First-principles data

Q: What does PBEsol on HSE06 geometries give for the Fe–In complex (Fe$_{Ga}$–In$_{Ga}$) in alpha-GaN (charge +1, spin 2, about Cs symmetry, nucleus: Ga with 4 N at 1.93 to 1.99 Å, 3.24 Å from the atom with the most spin, mean of 2 alike) (remark: the isotropic part lacks core polarization)?
A: The ⁶⁹Ga isotropic hyperfine coupling is 11.3 MHz and the ⁶⁹Ga anisotropic hyperfine parameter b (A∥ = a + 2b) is 1.31 MHz.